First-principles data

With r2SCAN+rVV10, we obtain for one K atom on free-standing monolayer 1H-MoSe2 with one Se vacancy in the upper face (where it lands from above) a net Bader charge of K of 0.87 e, a Hirshfeld spin population of K, N↑ − N↓ of 0.01 μB, a spin moment of the whole cell (N↑ − N↓) of 1 μB, a closest K–Se distance of 3.49 Å and a closest K–Mo distance of 3.74 Å.